{"formula": "Hf₃GeP₂", "sg": "No. 71", "xc": "DFT (r2SCAN)", "interband part of Im ε(ω) at a photon energy of 3 eV": 14, "interband part of Im ε(ω) at a photon energy of 5 eV": 11}
{"formula": "Ca3Ag2Au", "sg": "Cmmm", "xc": "DFT (r2SCAN)", "interband part of Im ε(ω) at a photon energy of 0.5 eV": 19, "interband part of Im ε(ω) at a photon energy of 0.75 eV": 5.1, "interband part of Im ε(ω) at a photon energy of 1 eV": 3.4, "interband part of Im ε(ω) at a photon energy of 1.25 eV": 5.2, "interband part of Im ε(ω) at a photon energy of 1.5 eV": 6.6, "interband part of Im ε(ω) at a photon energy of 2 eV": 7.5}
{"formula": "Gd2Ni7", "sg": "R-3m", "xc": "DFT (r2SCAN)", "interband part of Im ε(ω) at a photon energy of 0.5 eV": 74, "interband part of Im ε(ω) at a photon energy of 0.75 eV": 59, "interband part of Im ε(ω) at a photon energy of 1 eV": 43, "interband part of Im ε(ω) at a photon energy of 1.25 eV": 37, "interband part of Im ε(ω) at a photon energy of 1.5 eV": 30, "interband part of Im ε(ω) at a photon energy of 2 eV": 24}
{"formula": "Mg₄Sn", "sg": "No. 74", "xc": "DFT (r2SCAN)", "interband part of Im ε(ω) at a photon energy of 3 eV": 6.7, "interband part of Im ε(ω) at a photon energy of 5 eV": 1.1}
{"formula": "Fe₃Pd₂", "sg": "No. 123", "xc": "DFT (r2SCAN)", "interband part of Im ε(ω) at a photon energy of 0.5 eV": 37, "interband part of Im ε(ω) at a photon energy of 0.75 eV": 39, "interband part of Im ε(ω) at a photon energy of 1 eV": 27, "interband part of Im ε(ω) at a photon energy of 1.25 eV": 28, "interband part of Im ε(ω) at a photon energy of 1.5 eV": 27, "interband part of Im ε(ω) at a photon energy of 2 eV": 20}
{"formula": "CrNiAl2", "sg": "P4/mmm", "xc": "DFT (r2SCAN)", "interband part of Im ε(ω) at a photon energy of 3 eV": 14, "interband part of Im ε(ω) at a photon energy of 5 eV": 10}
{"formula": "ZrNb₃", "sg": "No. 63", "xc": "DFT (r2SCAN)", "interband part of Im ε(ω) at a photon energy of 0.5 eV": 159, "interband part of Im ε(ω) at a photon energy of 0.75 eV": 86, "interband part of Im ε(ω) at a photon energy of 1 eV": 44, "interband part of Im ε(ω) at a photon energy of 1.25 eV": 29, "interband part of Im ε(ω) at a photon energy of 1.5 eV": 21, "interband part of Im ε(ω) at a photon energy of 2 eV": 15}
{"formula": "SrIrSb", "sg": "No. 12", "xc": "r2SCAN+rVV10", "interband part of Im ε(ω) at a photon energy of 0.5 eV": 19, "interband part of Im ε(ω) at a photon energy of 0.75 eV": 16, "interband part of Im ε(ω) at a photon energy of 1 eV": 19, "interband part of Im ε(ω) at a photon energy of 1.25 eV": 22, "interband part of Im ε(ω) at a photon energy of 1.5 eV": 21, "interband part of Im ε(ω) at a photon energy of 2 eV": 15}
{"formula": "Ti3Mn2Pt", "sg": "P4/mmm", "xc": "DFT (r2SCAN)", "interband part of Im ε(ω) at a photon energy of 3 eV": 24, "interband part of Im ε(ω) at a photon energy of 5 eV": 11}
{"formula": "La6SnSe5", "sg": "C2/m", "xc": "r2SCAN+rVV10", "interband part of Im ε(ω) at a photon energy of 0.5 eV": 21, "interband part of Im ε(ω) at a photon energy of 0.75 eV": 5.7, "interband part of Im ε(ω) at a photon energy of 1 eV": 2.8, "interband part of Im ε(ω) at a photon energy of 1.25 eV": 1.9, "interband part of Im ε(ω) at a photon energy of 1.5 eV": 4.0, "interband part of Im ε(ω) at a photon energy of 2 eV": 6.6}
{"formula": "SrAg₉Al₂", "sg": "No. 141", "xc": "DFT (r2SCAN)", "interband part of Im ε(ω) at a photon energy of 0.5 eV": 188, "interband part of Im ε(ω) at a photon energy of 0.75 eV": 87, "interband part of Im ε(ω) at a photon energy of 1 eV": 44, "interband part of Im ε(ω) at a photon energy of 1.25 eV": 22, "interband part of Im ε(ω) at a photon energy of 1.5 eV": 12, "interband part of Im ε(ω) at a photon energy of 2 eV": 5.8}
{"formula": "LaPd₂Ag₃", "sg": "No. 191", "xc": "DFT (r2SCAN)", "interband part of Im ε(ω) at a photon energy of 0.5 eV": 102, "interband part of Im ε(ω) at a photon energy of 0.75 eV": 68, "interband part of Im ε(ω) at a photon energy of 1 eV": 43, "interband part of Im ε(ω) at a photon energy of 1.25 eV": 25, "interband part of Im ε(ω) at a photon energy of 1.5 eV": 15, "interband part of Im ε(ω) at a photon energy of 2 eV": 10}
{"formula": "Sr₂InGa₂", "sg": "No. 127", "xc": "DFT (r2SCAN)", "interband part of Im ε(ω) at a photon energy of 3 eV": 6.9, "interband part of Im ε(ω) at a photon energy of 5 eV": 4.7}
{"formula": "Ni₃Zn", "sg": "No. 221", "xc": "DFT (r2SCAN)", "interband part of Im ε(ω) at a photon energy of 3 eV": 8.6, "interband part of Im ε(ω) at a photon energy of 5 eV": 7.6}
{"formula": "Ba2LaReO6", "sg": "Fm-3m", "xc": "DFT (r2SCAN)", "interband part of Im ε(ω) at a photon energy of 0.5 eV": 0.40, "interband part of Im ε(ω) at a photon energy of 0.75 eV": 0.10, "interband part of Im ε(ω) at a photon energy of 1 eV": 0.02, "interband part of Im ε(ω) at a photon energy of 1.25 eV": 0.00, "interband part of Im ε(ω) at a photon energy of 1.5 eV": 0.00, "interband part of Im ε(ω) at a photon energy of 2 eV": 0.00}
{"formula": "Ta₅Al₃", "sg": "No. 12", "xc": "DFT (r2SCAN)", "interband part of Im ε(ω) at a photon energy of 3 eV": 19, "interband part of Im ε(ω) at a photon energy of 5 eV": 8.8}
{"formula": "Sc3Ag", "sg": "Immm", "xc": "DFT (r2SCAN)", "interband part of Im ε(ω) at a photon energy of 0.5 eV": 72, "interband part of Im ε(ω) at a photon energy of 0.75 eV": 46, "interband part of Im ε(ω) at a photon energy of 1 eV": 29, "interband part of Im ε(ω) at a photon energy of 1.25 eV": 22, "interband part of Im ε(ω) at a photon energy of 1.5 eV": 18, "interband part of Im ε(ω) at a photon energy of 2 eV": 15}
{"formula": "ordered Zr₀.₅Ti₁.₅Mo", "sg": "No. 123", "xc": "DFT (r2SCAN)", "interband part of Im ε(ω) at a photon energy of 0.5 eV": 92, "interband part of Im ε(ω) at a photon energy of 0.75 eV": 76, "interband part of Im ε(ω) at a photon energy of 1 eV": 53, "interband part of Im ε(ω) at a photon energy of 1.25 eV": 29, "interband part of Im ε(ω) at a photon energy of 1.5 eV": 28, "interband part of Im ε(ω) at a photon energy of 2 eV": 23}
{"formula": "Li₇Mg", "sg": "No. 225", "xc": "DFT (r2SCAN)", "interband part of Im ε(ω) at a photon energy of 0.5 eV": 44, "interband part of Im ε(ω) at a photon energy of 0.75 eV": 11, "interband part of Im ε(ω) at a photon energy of 1 eV": 4.3, "interband part of Im ε(ω) at a photon energy of 1.25 eV": 2.2, "interband part of Im ε(ω) at a photon energy of 1.5 eV": 1.4, "interband part of Im ε(ω) at a photon energy of 2 eV": 1.6}
{"formula": "V₅Mo", "sg": "No. 164", "xc": "DFT (r2SCAN)", "interband part of Im ε(ω) at a photon energy of 0.5 eV": 155, "interband part of Im ε(ω) at a photon energy of 0.75 eV": 96, "interband part of Im ε(ω) at a photon energy of 1 eV": 47, "interband part of Im ε(ω) at a photon energy of 1.25 eV": 30, "interband part of Im ε(ω) at a photon energy of 1.5 eV": 27, "interband part of Im ε(ω) at a photon energy of 2 eV": 24}
{"formula": "Pt₅Zn₄Ga", "sg": "No. 123", "xc": "DFT (r2SCAN)", "interband part of Im ε(ω) at a photon energy of 0.5 eV": 32, "interband part of Im ε(ω) at a photon energy of 0.75 eV": 17, "interband part of Im ε(ω) at a photon energy of 1 eV": 13, "interband part of Im ε(ω) at a photon energy of 1.25 eV": 16, "interband part of Im ε(ω) at a photon energy of 1.5 eV": 13, "interband part of Im ε(ω) at a photon energy of 2 eV": 12}
{"formula": "MgPtSi", "sg": "No. 62", "xc": "DFT (r2SCAN)", "interband part of Im ε(ω) at a photon energy of 0.5 eV": 57, "interband part of Im ε(ω) at a photon energy of 0.75 eV": 42, "interband part of Im ε(ω) at a photon energy of 1 eV": 44, "interband part of Im ε(ω) at a photon energy of 1.25 eV": 34, "interband part of Im ε(ω) at a photon energy of 1.5 eV": 25, "interband part of Im ε(ω) at a photon energy of 2 eV": 15}
{"formula": "Au₂Zn₂Al", "sg": "No. 36", "xc": "DFT (r2SCAN)", "interband part of Im ε(ω) at a photon energy of 0.5 eV": 117, "interband part of Im ε(ω) at a photon energy of 0.75 eV": 82, "interband part of Im ε(ω) at a photon energy of 1 eV": 51, "interband part of Im ε(ω) at a photon energy of 1.25 eV": 32, "interband part of Im ε(ω) at a photon energy of 1.5 eV": 22, "interband part of Im ε(ω) at a photon energy of 2 eV": 18}
{"formula": "Ca3Cu4Si4", "sg": "Immm", "xc": "DFT (r2SCAN)", "interband part of Im ε(ω) at a photon energy of 0.5 eV": 43, "interband part of Im ε(ω) at a photon energy of 0.75 eV": 26, "interband part of Im ε(ω) at a photon energy of 1 eV": 20, "interband part of Im ε(ω) at a photon energy of 1.25 eV": 14, "interband part of Im ε(ω) at a photon energy of 1.5 eV": 10, "interband part of Im ε(ω) at a photon energy of 2 eV": 9.4}